Calculated properties

## Ba8Au3In2 (Cmmm)
DFT-r2SCAN results
⟨V_Bader⟩(Ba): 35.5 Å3
⟨V_Bader⟩(Au): 46.1 Å3
⟨V_Bader⟩(In): 65.3 Å3

## hexagonal BaMnSi3O9 (P-6c2)
r2SCAN+U results
⟨V_Bader⟩(Ba): 25.6 Å3
⟨V_Bader⟩(Mn): 6.4 Å3
⟨V_Bader⟩(Si): 2.8 Å3
⟨V_Bader⟩(O): 15.3 Å3

## Ti3TeO8 (P1)
DFT-r2SCAN results
⟨V_Bader⟩(Ti): 8.6 Å3
⟨V_Bader⟩(Te): 19.9 Å3
⟨V_Bader⟩(O): 19.5 Å3

## RbK2PdF5 (P4/mbm)
DFT-r2SCAN results
⟨V_Bader⟩(Rb): 26.0 Å3
⟨V_Bader⟩(K): 18.0 Å3
⟨V_Bader⟩(Pd): 19.5 Å3
⟨V_Bader⟩(F): 15.5 Å3

## monoclinic BaCa2LaTe4 (P2/m)
r2SCAN+rVV10 results
⟨V_Bader⟩(Ba): 27.7 Å3
⟨V_Bader⟩(Ca): 15.1 Å3
⟨V_Bader⟩(La): 25.6 Å3
⟨V_Bader⟩(Te): 48.6 Å3

## rhombohedral Na3NpSb3Se8 (R-3m)
r2SCAN+rVV10 results
⟨V_Bader⟩(Na): 9.7 Å3
⟨V_Bader⟩(Np): 20.2 Å3
⟨V_Bader⟩(Sb): 22.0 Å3
⟨V_Bader⟩(Se): 36.1 Å3

## monoclinic GeIrSe (P21)
DFT-r2SCAN results
⟨V_Bader⟩(Ge): 15.4 Å3
⟨V_Bader⟩(Ir): 18.9 Å3
⟨V_Bader⟩(Se): 19.8 Å3

## orthorhombic SrZnIn2 (Cmcm)
DFT-r2SCAN results
⟨V_Bader⟩(Sr): 21.0 Å3
⟨V_Bader⟩(Zn): 21.2 Å3
⟨V_Bader⟩(In): 30.9 Å3

## monoclinic TlAgMnBr5 (C2/c)
r2SCAN+U+rVV10 results
⟨V_Bader⟩(Tl): 32.5 Å3
⟨V_Bader⟩(Ag): 23.5 Å3
⟨V_Bader⟩(Mn): 11.4 Å3
⟨V_Bader⟩(Br): 34.8 Å3

## orthorhombic La3IrPd2 (Cmmm)
DFT-r2SCAN results
⟨V_Bader⟩(La): 21.4 Å3
⟨V_Bader⟩(Ir): 28.2 Å3
⟨V_Bader⟩(Pd): 26.1 Å3

## Tc3Ir (P63/mmc)
DFT-r2SCAN results
⟨V_Bader⟩(Tc): 13.2 Å3
⟨V_Bader⟩(Ir): 16.8 Å3

## monoclinic Ca3Y2Pt4 (P21/c)
DFT-r2SCAN results
⟨V_Bader⟩(Ca): 13.3 Å3
⟨V_Bader⟩(Y): 16.5 Å3
⟨V_Bader⟩(Pt): 33.6 Å3

## tetragonal RbKGa3 (I4/mmm)
DFT-r2SCAN results
⟨V_Bader⟩(Rb): 30.2 Å3
⟨V_Bader⟩(K): 23.3 Å3
⟨V_Bader⟩(Ga): 29.6 Å3

## half-Heusler HfRuSb
DFT-r2SCAN results
⟨V_Bader⟩(Hf): 15.0 Å3
⟨V_Bader⟩(Ru): 22.0 Å3
⟨V_Bader⟩(Sb): 25.0 Å3

## rhombohedral Y8P3NSe3 (R-3m)
DFT-r2SCAN results
⟨V_Bader⟩(Y): 17.9 Å3
⟨V_Bader⟩(P): 31.8 Å3
⟨V_Bader⟩(N): 19.1 Å3
⟨V_Bader⟩(Se): 32.7 Å3

## Sc4CuZnAl2 (R-3m)
DFT-r2SCAN results
⟨V_Bader⟩(Sc): 12.3 Å3
⟨V_Bader⟩(Cu): 22.8 Å3
⟨V_Bader⟩(Zn): 23.0 Å3
⟨V_Bader⟩(Al): 27.2 Å3